DFT results

According to RPBE on r²SCAN geometries, slip by 1/6[11-2] on (111) in Pt [Fm-3m] (under 2% compressive biaxial strain in the plane) (remark: not checked against measurements) has a fault energy after the whole slip (relaxed only along the normal) of 207 mJ/m². At the RPBE on r²SCAN geometries level, slip by 1/2[1-11] on (110) in IrAl [Pm-3m] (under 2% compressive biaxial strain in the plane) (remark: not checked against measurements) shows a fault energy after the whole slip (relaxed only along the normal) of 1077 mJ/m². At the RPBE on r²SCAN geometries level, slip by 1/6[-1-12] on (111) in TiC [Fm-3m] (remark: not checked against measurements) shows a fault energy after the whole slip (relaxed only along the normal) of 2671 mJ/m². At the LDA on r²SCAN geometries level, slip by 1/6[-1-12] on (111) in zirconium carbide [Fm$\bar{3}$m] (remark: not checked against measurements) shows a fault energy after the whole slip (relaxed only along the normal) of 2862 mJ/m².